Ru2OBr2Cl4 in Cm, (10-1) surface by r²SCAN+rVV10 => surface energy per unit area 0.16 J/m2
cubic Be$_2$Fe (210) surface in Fd$\bar{3}$m, No. 227 by r²SCAN => surface energy per unit area 3.05 J/m2
trigonal BiAcOF$_4$ (11$\bar{2}$0) surface in P3m1, No. 156 by r²SCAN => surface energy per unit area 0.50 J/m2
Y2Zr2O7 in P1, (01-1) surface by r²SCAN => surface energy per unit area 1.03 J/m2
ScPdBe2 in Fm-3m, (311) surface by r²SCAN => surface energy per unit area 1.93 J/m2
hexagonal InBiO$_2$ (10$\bar{1}$0) surface in P6$_3$/mmc, No. 194 by r²SCAN+rVV10 => surface energy per unit area 0.90 J/m2
orthorhombic FeAsTe (010) surface in P2$_1$2$_1$2, No. 18, no spin by r²SCAN => surface energy per unit area 0.94 J/m2
tetragonal MnLaAsTe (001) surface in I$\bar{4}$m2, No. 119 by r²SCAN+rVV10 => surface energy per unit area 0.43 J/m2